First-principles data

r²SCAN on r²SCAN+rVV10 geometries predicts that the adsorbed product of the step O-H* + ZrCp(NMe2)3 → O-Zr(C5H5)(NMe2)2* + HNMe2 on hydroxylated monoclinic HfO2(-111), with 2.3 terminal OH and 2.3 bridging OH per nm² (coverage 0.76 per nm²) (remark: the product may have lower forms) has an adsorbate-induced VL shift vs. the surface before adsorption of -0.53 eV.
r²SCAN on r²SCAN+rVV10 geometries predicts that intact adsorbed SiH2Cl2 on bare anatase TiO2(101) (coverage 0.86 per nm²) (remark: at best metastable, as a reacted form is lower) has an adsorbate-induced VL shift vs. the surface before adsorption of -0.58 eV.
r²SCAN on r²SCAN+rVV10 geometries gives reacted Hf(OiPr)4 (split into C9H21HfO3 (on O) and C3H7O (on Si)) on am-SiO2 with a surface OH concentration of 4.1 per nm² (θ = 0.34 nm⁻²) (remark: one small patch, and a learned potential made the glass; the surface is metastable, as it has a lower form; other products may be lower) an adsorbate-induced VL shift vs. the surface before adsorption of -0.34 eV.
r²SCAN on r²SCAN+rVV10 geometries gives reacted HI (split into I (on Zr) and H (on O)) on clean (-111)-oriented monoclinic ZrO2 surface (θ = 0.75 nm⁻²) (remark: other products may be lower) an adsorbate-induced VL shift vs. the surface before adsorption of 0.30 eV.